HSE run on baddeleyite-type HfO2, oxygen-site nitrogen (N(O)), O site type: 3 × Hf at mean 2.08 Å, spin polarization 0 μB at q = +3 and 1 μB at q = +2, metastable minimum used for q = +3 (remark: one charge is never the lowest (negative U); a lower electronic state was found; such energies were too low in their lab check) finished: vertical emission energy if radiative (electron capture at charge +3) = 3.78 eV
DD-r2SCAN run on hexagonal GaN, gallium-site silver (Ag(Ga)), M_tot = 2 μ_B at q = 0, M_tot = 1 μ_B at q = -1 (remark: such values missed their lab check) finished: vertical emission energy if radiative (electron capture at charge 0) = 1.79 eV, vertical photoionization energy (electron release from charge -1) = 2.62 eV, vertical emission energy if radiative (hole capture at charge -1) = 1.07 eV, vertical photoionization energy (hole release from charge 0) = 1.90 eV
HISS run on 4H-SiC (P63mc), silicon-site palladium (Pd(Si)), h configuration on the Si sublattice, M(q = 0) = 2 μ_B, M(q = -1) = 3 μ_B (remark: such values missed their lab check) finished: vertical emission energy if radiative (electron capture at charge 0) = 1.67 eV, vertical photoionization energy (electron release from charge -1) = 2.30 eV, vertical emission energy if radiative (hole capture at charge -1) = 1.38 eV, vertical photoionization energy (hole release from charge 0) = 2.01 eV
HSE run on w-AlN, vacancy on the aluminum sublattice neighboring aluminum-site yttrium (V(Al)–Y(Al)), M_tot = 3 μ_B at q = 0, M_tot = 2 μ_B at q = -1 (remark: the spin is unsure; such energies were too low in their lab check) finished: vertical emission energy if radiative (electron capture at charge 0) = 3.42 eV, vertical photoionization energy (electron release from charge -1) = 4.45 eV, vertical emission energy if radiative (hole capture at charge -1) = 1.15 eV, vertical photoionization energy (hole release from charge 0) = 2.17 eV
r²SCAN run on β-Si3N4 (P63/m), silicon-site osmium (Os(Si)), μ_tot(q = -4) = 2 μB, μ_tot(q = -5) = 1 μB, q = -4 in a metastable atomic configuration (remark: one charge is never the lowest (negative U); an unsure charge correction; such energies were too low in their lab check) finished: vertical emission energy if radiative (electron capture at charge -4) = 0.76 eV, vertical photoionization energy (electron release from charge -5) = 2.12 eV, vertical emission energy if radiative (hole capture at charge -5) = 2.87 eV, vertical photoionization energy (hole release from charge -4) = 4.23 eV
r²SCAN run on monoclinic ZrHfO4 (Pc), vacancy on the zirconium sublattice (V(Zr)), M_tot = 1 μ_B at q = -1, M_tot = 0 μ_B at q = -2 (remark: such energies were too low in their lab check) finished: vertical emission energy if radiative (electron capture at charge -1) = 1.95 eV
r²SCAN run on m-ZrO2, vacancy on the oxygen sublattice (V(O)), at the O site with 3 Zr neighbors (average distance 2.09 Å), spin moment 0 μB in the +2 charge state and 1 μB in the +1 charge state (remark: the host also self-traps holes; such energies were too low in their lab check) finished: vertical emission energy if radiative (hole capture at charge +1) = 1.79 eV, vertical photoionization energy (hole release from charge +2) = 3.88 eV
HISS run on α-quartz SiO2, oxygen-site phosphorus (P(O)), M_tot = 0 μ_B at q = +5, M_tot = 1 μ_B at q = +4 (remark: it has rearranged away from the named sites; an unsure charge correction; such values missed their lab check) finished: vertical emission energy if radiative (electron capture at charge +5) = 3.83 eV, vertical photoionization energy (electron release from charge +4) = 8.93 eV, vertical photoionization energy (hole release from charge +5) = 5.14 eV
r²SCAN run on β-Ga2O3, oxygen-site carbon (C(O)), at the O site with 3 Ga neighbors (average distance 1.87 Å), spin moment 0 μB in the 0 charge state and 1 μB in the -1 charge state (remark: the host also self-traps holes; such energies were too low in their lab check) finished: vertical emission energy if radiative (hole capture at charge -1) = 1.18 eV
r²SCAN run on zinc-blende SiGe, silicon-site technetium (Tc(Si)), ordered alloy, total magnetic moment 1 μB for q = 0 and 0 μB for q = -1 (remark: such energies were too low in their lab check) finished: vertical emission energy if radiative (electron capture at charge 0) = 0.50 eV, vertical photoionization energy (electron release from charge -1) = 0.60 eV, vertical emission energy if radiative (hole capture at charge -1) = 0.17 eV, vertical photoionization energy (hole release from charge 0) = 0.27 eV
HISS run on diamond cubic Si (Fd-3m), hydrogen interstitial neighboring a substitutional antimony dopant (H(i)–Sb(Si)), M_tot = 0 μ_B at q = +2, M_tot = 1 μ_B at q = +1 (remark: one charge is never the lowest (negative U); the pair isn't bound at some charges; such values missed their lab check) finished: vertical emission energy if radiative (electron capture at charge +2) = 0.46 eV, vertical photoionization energy (electron release from charge +1) = 0.62 eV, vertical emission energy if radiative (hole capture at charge +1) = 0.81 eV, vertical photoionization energy (hole release from charge +2) = 0.97 eV
DD-r2SCAN run on zinc-blende GaAs, iridium interstitial (Ir(i)), μ_tot(q = +1) = 2 μB, μ_tot(q = 0) = 1 μB, q = +1 in a metastable atomic configuration (remark: the spin is unsure; such values missed their lab check) finished: vertical emission energy if radiative (electron capture at charge +1) = 0.73 eV, vertical photoionization energy (electron release from charge 0) = 1.27 eV, vertical emission energy if radiative (hole capture at charge 0) = 0.08 eV, vertical photoionization energy (hole release from charge +1) = 0.62 eV
r²SCAN run on monoclinic ZnGaInO4 (P2/m), gallium-site chromium (Cr(Ga)), ordered cation arrangement, net magnetization 1 μB (q = +2), 2 μB (q = +1) (remark: such energies were too low in their lab check) finished: vertical emission energy if radiative (electron capture at charge +2) = 0.87 eV, vertical photoionization energy (hole release from charge +2) = 0.93 eV
HISS run on sapphire (Al2O3), oxygen-site phosphorus (P(O)), M_tot = 0 μ_B at q = +5, M_tot = 1 μ_B at q = +4 (remark: it has rearranged away from the named sites; an unsure charge correction; such values missed their lab check) finished: vertical emission energy if radiative (electron capture at charge +5) = 5.32 eV, vertical photoionization energy (electron release from charge +4) = 8.15 eV, vertical emission energy if radiative (hole capture at charge +4) = 1.30 eV, vertical photoionization energy (hole release from charge +5) = 4.12 eV